{"compound": "β-Ga2O3 (C2/m) with La on 8.33% of the Ga sites (3.2×10²¹ cm⁻³)", "system": "periodic array of neutral dopants, site beside 6 O, at the undoped r2SCAN lattice, no spin-orbit coupling", "method": "HSE06 on r2SCAN geometries", "remark": "not checked against measurements", "impurity scattering potential for electrons (rms matrix element times cell volume) at q = 0.87 Å⁻¹ and 1.74 eV from the conduction band edge [eV Å³]": 36}
{"compound": "SnO2 (P42/mnm) with Zr on 4.17% of the Sn sites (1.1×10²¹ cm⁻³)", "system": "periodic array of neutral dopants, at the undoped r2SCAN lattice, no spin-orbit coupling", "method": "HSE06 on r2SCAN geometries", "remark": "not checked against measurements", "impurity scattering potential for electrons (rms matrix element times cell volume) at q = 0.65 Å⁻¹ and 1.50 eV from the conduction band edge [eV Å³]": 66}
{"compound": "S-substituted SnO2 (P42/mnm, O-site dopant fraction x = 2.08%, N_S = 1.1×10²¹ cm⁻³)", "system": "periodic array of neutral dopants, at the undoped r2SCAN lattice, site symmetry m, no spin-orbit coupling", "method": "r2SCAN meta-GGA", "remark": "not checked against measurements; another form is close in energy, and other methods may prefer it", "impurity scattering potential for electrons (rms matrix element times cell volume) at q = 0.65 Å⁻¹ and 1.50 eV from the conduction band edge [eV Å³]": 19}
{"compound": "GaAs (F-43m) with Se on 3.12% of the As sites (6.9×10²⁰ cm⁻³)", "system": "periodic array of neutral dopants, at the undoped r2SCAN lattice, no spin-orbit coupling", "method": "HSE06 on r2SCAN geometries", "remark": "not checked against measurements", "impurity scattering potential for electrons (rms matrix element times cell volume) at q = 0.96 Å⁻¹ and 0.42 eV from the conduction band edge [eV Å³]": 71}
{"compound": "GaN (P63mc) with Sn on 1.39% of the Ga sites (6.1×10²⁰ cm⁻³)", "system": "periodic array of neutral dopants, at the undoped r2SCAN lattice, no spin-orbit coupling", "method": "r2SCAN meta-GGA", "remark": "not checked against measurements", "impurity scattering potential for electrons (rms matrix element times cell volume) at q = 0.40 Å⁻¹ and 0.65 eV from the conduction band edge [eV Å³]": 180}
{"compound": "InP:Se (F-43m, N_Se = 7.3×10²⁰ cm⁻³, 3.7% of P sites)", "system": "periodic array of neutral dopants, at the undoped r2SCAN+rVV10 lattice, no spin-orbit coupling", "method": "HSE06 on r2SCAN geometries", "remark": "not checked against measurements", "impurity scattering potential for electrons (rms matrix element times cell volume) at q = 0.62 Å⁻¹ and 0.83 eV from the conduction band edge [eV Å³]": 84}
{"compound": "4H-SiC (P63mc) with P on 2.08% of the C sites (1.0×10²¹ cm⁻³)", "system": "periodic array of neutral dopants, site beside 4 Si (hexagonal), at the undoped r2SCAN lattice, site symmetry 3m, no spin-orbit coupling", "method": "HSE06 on r2SCAN geometries", "remark": "not checked against measurements; another form is close in energy, and other methods may prefer it", "impurity scattering potential for electrons (rms matrix element times cell volume) at q = 1.18 Å⁻¹ and 0.00 eV from the conduction band edge [eV Å³]": 55}
{"compound": "ZnO (P63mc) with Ca on 6.25% of the Zn sites (2.6×10²¹ cm⁻³)", "system": "periodic array of neutral dopants, at the undoped r2SCAN lattice, no spin-orbit coupling", "method": "LAK on r2SCAN geometries", "remark": "not checked against measurements", "impurity scattering potential for electrons (rms matrix element times cell volume) at q = 0.60 Å⁻¹ and 1.05 eV from the conduction band edge [eV Å³]": 39}
{"compound": "Se-substituted SnO2 (P42/mnm, O-site dopant fraction x = 2.08%, N_Se = 1.1×10²¹ cm⁻³)", "system": "periodic array of neutral dopants, at the undoped r2SCAN lattice, site symmetry m, no spin-orbit coupling", "method": "HSE06 on r2SCAN geometries", "remark": "not checked against measurements; another form is close in energy, and other methods may prefer it", "impurity scattering potential for electrons (rms matrix element times cell volume) at q = 0.65 Å⁻¹ and 1.50 eV from the conduction band edge [eV Å³]": 45}
{"compound": "InP:Si (F-43m, N_Si = 6.1×10²⁰ cm⁻³, 3.12% of In sites)", "system": "periodic array of neutral dopants, at the undoped r2SCAN+rVV10 lattice, no spin-orbit coupling", "method": "TASK on r2SCAN geometries", "remark": "not checked against measurements", "impurity scattering potential for electrons (rms matrix element times cell volume) at q = 0.93 Å⁻¹ and 0.90 eV from the conduction band edge [eV Å³]": 210}
{"compound": "InGaZnO4 (R3m) with Zr on 4% of the Ga sites (4.9×10²⁰ cm⁻³)", "system": "crystal with Ga and Zn in separate layers, periodic array of neutral dopants, at the undoped r2SCAN lattice, no spin-orbit coupling", "method": "LAK on r2SCAN geometries", "remark": "not checked against measurements", "impurity scattering potential for electrons (rms matrix element times cell volume) at q = 0.50 Å⁻¹ and 0.80 eV from the conduction band edge [eV Å³]": 16}
{"compound": "F-43m 3C-SiC with P impurities filling 3.7% of the C sites (N_P = 1.8×10²¹ cm⁻³)", "system": "periodic array of neutral dopants, at the undoped r2SCAN lattice, no spin-orbit coupling", "method": "TASK on r2SCAN geometries", "remark": "not checked against measurements", "impurity scattering potential for electrons (rms matrix element times cell volume) at q = 0.96 Å⁻¹ and 0.89 eV from the conduction band edge [eV Å³]": 47}
{"compound": "Si3Ge (P-4m2) with As on 2.08% of the Ge sites (2.5×10²⁰ cm⁻³)", "system": "ordered alloy, periodic array of neutral dopants, at the undoped r2SCAN lattice, no spin-orbit coupling", "method": "LAK on r2SCAN geometries", "remark": "not checked against measurements", "impurity scattering potential for electrons (rms matrix element times cell volume) at q = 0.38 Å⁻¹ and 0.18 eV from the conduction band edge [eV Å³]": 81}
{"compound": "GaAs:Se (F-43m, N_Se = 3.4×10²⁰ cm⁻³, 1.56% of As sites)", "system": "periodic array of neutral dopants, at the undoped r2SCAN lattice, no spin-orbit coupling", "method": "LAK on r2SCAN geometries", "remark": "not checked against measurements", "impurity scattering potential for electrons (rms matrix element times cell volume) at q = 0.96 Å⁻¹ and 0.43 eV from the conduction band edge [eV Å³]": 110}
{"compound": "InAs:S (F-43m, N_S = 5.6×10²⁰ cm⁻³, 3.12% of As sites)", "system": "periodic array of neutral dopants, at the undoped r2SCAN+rVV10 lattice, no spin-orbit coupling", "method": "r2SCAN meta-GGA", "remark": "not checked against measurements", "impurity scattering potential for electrons (rms matrix element times cell volume) at q = 0.90 Å⁻¹ and 1.27 eV from the conduction band edge [eV Å³]": 93}
{"compound": "3C-SiC (F-43m) with Ge on 3.7% of the Si sites (1.8×10²¹ cm⁻³)", "system": "periodic array of neutral dopants, at the undoped r2SCAN lattice, no spin-orbit coupling", "method": "HSE06 on r2SCAN geometries", "remark": "not checked against measurements", "impurity scattering potential for electrons (rms matrix element times cell volume) at q = 0.96 Å⁻¹ and 0.89 eV from the conduction band edge [eV Å³]": 4}
{"compound": "Ge-substituted SnO2 (P42/mnm, Sn-site dopant fraction x = 4.17%, N_Ge = 1.1×10²¹ cm⁻³)", "system": "periodic array of neutral dopants, at the undoped r2SCAN lattice, no spin-orbit coupling", "method": "LAK on r2SCAN geometries", "remark": "not checked against measurements", "impurity scattering potential for electrons (rms matrix element times cell volume) at q = 0.65 Å⁻¹ and 1.50 eV from the conduction band edge [eV Å³]": 4}
{"compound": "GaAs:Sn (F-43m, N_Sn = 6.9×10²⁰ cm⁻³, 3.12% of Ga sites)", "system": "periodic array of neutral dopants, at the undoped r2SCAN lattice, no spin-orbit coupling", "method": "LAK on r2SCAN geometries", "remark": "not checked against measurements", "impurity scattering potential for electrons (rms matrix element times cell volume) at q = 0.96 Å⁻¹ and 0.42 eV from the conduction band edge [eV Å³]": 49}
{"compound": "β-Ga2O3:H (C2/m, [H] = 6.3×10²⁰ cm⁻³, on 1.11% of O sites)", "system": "periodic array of neutral dopants, site beside 3 Ga (1 of them tetrahedral), at the undoped r2SCAN lattice, site symmetry m, no spin-orbit coupling", "method": "r2SCAN meta-GGA", "remark": "not checked against measurements; another form is close in energy, and other methods may prefer it", "impurity scattering potential for electrons (rms matrix element times cell volume) at q = 0.56 Å⁻¹ and 0.92 eV from the conduction band edge [eV Å³]": 160}
{"compound": "F-substituted SnO2 (P42/mnm, O-site dopant fraction x = 2.08%, N_F = 1.1×10²¹ cm⁻³)", "system": "periodic array of neutral dopants, at the undoped r2SCAN lattice, no spin-orbit coupling", "method": "HSE06 on r2SCAN geometries", "remark": "not checked against measurements", "impurity scattering potential for electrons (rms matrix element times cell volume) at q = 0.65 Å⁻¹ and 1.50 eV from the conduction band edge [eV Å³]": 38}
{"compound": "Sn-doped β-Ga2O3 (C2/m, 8.33% of Ga sites substituted, 3.2×10²¹ cm⁻³)", "system": "periodic array of neutral dopants, site beside 6 O, at the undoped r2SCAN lattice, site symmetry m, no spin-orbit coupling", "method": "HSE06 on r2SCAN geometries", "remark": "not checked against measurements", "impurity scattering potential for electrons (rms matrix element times cell volume) at q = 0.87 Å⁻¹ and 1.74 eV from the conduction band edge [eV Å³]": 79}
{"compound": "crystalline germanium (Fd-3m) with 6.8×10²⁰ cm⁻³ of tin impurities occupying 1.56% of the lattice sites", "system": "periodic array of neutral dopants, at the undoped r2SCAN lattice, no spin-orbit coupling, conduction band edge taken at L", "method": "r2SCAN meta-GGA", "remark": "not checked against measurements", "impurity scattering potential for electrons (rms matrix element times cell volume) at q = 0.96 Å⁻¹ and 0.02 eV from the conduction band edge [eV Å³]": 59}
{"compound": "Lu-substituted ZnO (P63mc, Zn-site dopant fraction 6.25%, dopant concentration 2.6×10²¹ cm⁻³)", "system": "periodic array of neutral dopants, at the undoped r2SCAN lattice, no spin-orbit coupling", "method": "HSE06 on r2SCAN geometries", "remark": "not checked against measurements", "impurity scattering potential for electrons (rms matrix element times cell volume) at q = 0.60 Å⁻¹ and 1.05 eV from the conduction band edge [eV Å³]": 33}
{"compound": "InGaZnO4 (space group R3m) doped with 3.1×10²¹ cm⁻³ Y on 25% of the Zn sites", "system": "crystal with Ga and Zn in separate layers, periodic array of neutral dopants, at the undoped r2SCAN lattice, no spin-orbit coupling", "method": "TASK on r2SCAN geometries", "remark": "not checked against measurements", "impurity scattering potential for electrons (rms matrix element times cell volume) at q = 1.12 Å⁻¹ and 2.69 eV from the conduction band edge [eV Å³]": 33}
{"compound": "crystalline silicon (Fd-3m) with 3.9×10²⁰ cm⁻³ of carbon impurities occupying 0.781% of the lattice sites", "system": "periodic array of neutral dopants, at the undoped r2SCAN lattice, no spin-orbit coupling", "method": "TASK on r2SCAN geometries", "remark": "not checked against measurements", "impurity scattering potential for electrons (rms matrix element times cell volume) at q = 0.58 Å⁻¹ and 0.04 eV from the conduction band edge [eV Å³]": 43}
{"compound": "ZnO (P63mc) with Br on 6.25% of the O sites (2.6×10²¹ cm⁻³)", "system": "periodic array of neutral dopants, at the undoped r2SCAN lattice, no spin-orbit coupling", "method": "HSE06 on r2SCAN geometries", "remark": "not checked against measurements", "impurity scattering potential for electrons (rms matrix element times cell volume) at q = 0.60 Å⁻¹ and 1.05 eV from the conduction band edge [eV Å³]": 89}
{"compound": "B-doped β-Ga2O3 (C2/m, 4.17% of Ga sites substituted, 1.6×10²¹ cm⁻³)", "system": "periodic array of neutral dopants, site beside 4 O, at the undoped r2SCAN lattice, site symmetry m, no spin-orbit coupling", "method": "HSE06 on r2SCAN geometries", "remark": "not checked against measurements; another form is close in energy, and other methods may prefer it", "impurity scattering potential for electrons (rms matrix element times cell volume) at q = 0.67 Å⁻¹ and 1.21 eV from the conduction band edge [eV Å³]": 68}
{"compound": "I-substituted ZnO (P63mc, O-site dopant fraction 2.78%, dopant concentration 1.2×10²¹ cm⁻³)", "system": "periodic array of neutral dopants, at the undoped r2SCAN lattice, no spin-orbit coupling", "method": "LAK on r2SCAN geometries", "remark": "not checked against measurements", "impurity scattering potential for electrons (rms matrix element times cell volume) at q = 0.60 Å⁻¹ and 1.05 eV from the conduction band edge [eV Å³]": 81}
{"compound": "GaN:Te (P6_3mc, N_Te = 9.2×10²⁰ cm⁻³, substitutional on 2.08% of the N sublattice)", "system": "periodic array of neutral dopants, at the undoped r2SCAN lattice, no spin-orbit coupling", "method": "LAK on r2SCAN geometries", "remark": "not checked against measurements", "impurity scattering potential for electrons (rms matrix element times cell volume) at q = 0.61 Å⁻¹ and 1.21 eV from the conduction band edge [eV Å³]": 99}
{"compound": "GaAs:Si (F-43m, N_Si = 3.4×10²⁰ cm⁻³, 1.56% of Ga sites)", "system": "periodic array of neutral dopants, at the undoped r2SCAN lattice, no spin-orbit coupling", "method": "TASK on r2SCAN geometries", "remark": "not checked against measurements", "impurity scattering potential for electrons (rms matrix element times cell volume) at q = 0.96 Å⁻¹ and 0.43 eV from the conduction band edge [eV Å³]": 110}
{"compound": "SnO2:Ge (P42/mnm, 3.12% of Sn sites, [Ge] = 8.6×10²⁰ cm⁻³)", "system": "periodic array of neutral dopants, at the undoped r2SCAN lattice, no spin-orbit coupling", "method": "r2SCAN meta-GGA", "remark": "not checked against measurements", "impurity scattering potential for electrons (rms matrix element times cell volume) at q = 0.66 Å⁻¹ and 1.28 eV from the conduction band edge [eV Å³]": 20}
{"compound": "F-substituted ZnO (P63mc, O-site dopant fraction 6.25%, dopant concentration 2.6×10²¹ cm⁻³)", "system": "periodic array of neutral dopants, at the undoped r2SCAN lattice, no spin-orbit coupling", "method": "HSE06 on r2SCAN geometries", "remark": "not checked against measurements", "impurity scattering potential for electrons (rms matrix element times cell volume) at q = 0.60 Å⁻¹ and 1.05 eV from the conduction band edge [eV Å³]": 49}